We ran r2SCAN meta-GGA on LiBiO3 (Pccn, orthorhombic) and found that its V_zz at the Li nucleus is -0.09 ×10²¹ V/m², its asymmetry parameter η of the Li EFG tensor is 0.70, its Li NQCC (absolute value) is 0.087 MHz, its Li NQR frequency ν_NQR (highest line) is 0.047 MHz, its V_zz at the Bi nucleus is -8.77 ×10²¹ V/m² and its asymmetry parameter η of the Bi EFG tensor is 0.47.
When PtCu2Au5 (Pbam, orthorhombic) is calculated with r2SCAN meta-GGA, the V_zz at the Cu nucleus is 0.69 ×10²¹ V/m², the asymmetry parameter η of the Cu EFG tensor is 0.39, the Cu NQCC (absolute value) is 3.66 MHz and the Cu NQR frequency ν_NQR (highest line) is 1.88 MHz.
We ran r2SCAN meta-GGA on CuCoAlSe4 (P4_122, tetragonal) and found that its V_zz at the Cu nucleus is -1.17 ×10²¹ V/m², its asymmetry parameter η of the Cu EFG tensor is 0.81, its Cu NQCC (absolute value) is 6.20 MHz, its Cu NQR frequency ν_NQR (highest line) is 3.42 MHz, its V_zz at the Co nucleus is -0.82 ×10²¹ V/m² and its asymmetry parameter η of the Co EFG tensor is 0.51.
We ran r2SCAN meta-GGA on Sc6HfAl (P4/mmm, tetragonal) and found that its V_zz at the Hf nucleus is -1.75 ×10²¹ V/m², its asymmetry parameter η of the Hf EFG tensor is 0.95, its Hf NQCC (absolute value) is 143 MHz, its Hf NQR frequency ν_NQR (highest line) is 27.6 MHz, its V_zz at the Al nucleus is -1.07 ×10²¹ V/m² and its asymmetry parameter η of the Al EFG tensor is 0.15.
When Sr2CuNpO6 (C2/m, monoclinic) is calculated with r2SCAN+U, the V_zz at the Sr nucleus is -3.15 ×10²¹ V/m², the asymmetry parameter η of the Sr EFG tensor is 0.17, the Sr NQCC (absolute value) is 23.2 MHz, the Sr NQR frequency ν_NQR (highest line) is 3.86 MHz, the V_zz at the Cu nucleus is -15.4 ×10²¹ V/m² and the asymmetry parameter η of the Cu EFG tensor is 0.06.
We ran r2SCAN meta-GGA on Y7Cu2Te2 (Imm2, orthorhombic) and found that its V_zz at the Cu nucleus is 2.97 ×10²¹ V/m², its asymmetry parameter η of the Cu EFG tensor is 0.48, its Cu NQCC (absolute value) is 15.8 MHz and its Cu NQR frequency ν_NQR (highest line) is 8.19 MHz.
We ran r2SCAN meta-GGA on TiW (Cmmm, orthorhombic) and found that its V_zz at the Ti nucleus is -3.79 ×10²¹ V/m², its asymmetry parameter η of the Ti EFG tensor is 0.53, its Ti NQCC (absolute value) is 22.6 MHz, its Ti NQR frequency ν_NQR (highest line) is 4.71 MHz, its V_zz at the W nucleus is 18.7 ×10²¹ V/m² and its asymmetry parameter η of the W EFG tensor is 0.72.
We ran r2SCAN+rVV10 on C12H12CoN10O2 (P2_1/c, monoclinic) and found that its V_zz at the Co nucleus is -14.5 ×10²¹ V/m², its asymmetry parameter η of the Co EFG tensor is 0.70, its Co NQCC (absolute value) is 147 MHz, its Co NQR frequency ν_NQR (highest line) is 29.9 MHz, its V_zz at the O nucleus is -11.6 ×10²¹ V/m² and its asymmetry parameter η of the O EFG tensor is 0.75.
When Ba5Ag2Ga (I4/mcm) is calculated with r2SCAN meta-GGA, the V_zz at the Ag nucleus is 5.57 ×10²¹ V/m², the asymmetry parameter η of the Ag EFG tensor is 0.98, the V_zz at the Ga nucleus is 1.38 ×10²¹ V/m², the asymmetry parameter η of the Ga EFG tensor is 0.00, the Ga NQCC (absolute value) is 5.72 MHz and the Ga NQR frequency ν_NQR (highest line) is 2.86 MHz.
We ran r2SCAN+rVV10 on Zn2SiTe4 (I-42m, tetragonal) and found that its V_zz at the Te nucleus is 39.4 ×10²¹ V/m² and its asymmetry parameter η of the Te EFG tensor is 0.68.
When ordered Cs0.5Li0.5ZnBr3 (C2/c, monoclinic) is calculated with r2SCAN+rVV10, the V_zz at the Cs nucleus is 2.68 ×10²¹ V/m², the asymmetry parameter η of the Cs EFG tensor is 0.21, the Cs NQCC (absolute value) is 0.223 MHz, the Cs NQR frequency ν_NQR (highest line) is 0.048 MHz, the V_zz at the Li nucleus is -0.13 ×10²¹ V/m² and the asymmetry parameter η of the Li EFG tensor is 0.51.
We ran r2SCAN meta-GGA on Co2AuAl3 (P4/mmm, tetragonal) and found that its V_zz at the Co nucleus is 1.24 ×10²¹ V/m², its asymmetry parameter η of the Co EFG tensor is 0.00, its Co NQCC (absolute value) is 12.6 MHz and its Co NQR frequency ν_NQR (highest line) is 2.70 MHz.
When Fe2CoAl (Immm) is calculated with r2SCAN meta-GGA, the V_zz at the Fe nucleus is 3.76 ×10²¹ V/m², the asymmetry parameter η of the Fe EFG tensor is 0.26, the V_zz at the Co nucleus is 1.53 ×10²¹ V/m², the asymmetry parameter η of the Co EFG tensor is 0.05, the Co NQCC (absolute value) is 15.5 MHz and the Co NQR frequency ν_NQR (highest line) is 3.32 MHz.
When Ni9CuZn2 (P4/mmm) is calculated with r2SCAN meta-GGA, the V_zz at the Cu nucleus is -0.10 ×10²¹ V/m², the asymmetry parameter η of the Cu EFG tensor is 0.00, the Cu NQCC (absolute value) is 0.523 MHz, the Cu NQR frequency ν_NQR (highest line) is 0.262 MHz, the V_zz at the Zn nucleus is -0.06 ×10²¹ V/m² and the asymmetry parameter η of the Zn EFG tensor is 0.00.
When YNi11Si (C2/m) is calculated with r2SCAN meta-GGA, the V_zz at the Y nucleus is 0.70 ×10²¹ V/m², the asymmetry parameter η of the Y EFG tensor is 0.62, the V_zz at the Si nucleus is -3.50 ×10²¹ V/m² and the asymmetry parameter η of the Si EFG tensor is 0.18.
When BaAcFeO4 (I4mm, tetragonal) is calculated with r2SCAN+U, the V_zz at the Ac nucleus is -14.7 ×10²¹ V/m² and the asymmetry parameter η of the Ac EFG tensor is 0.00.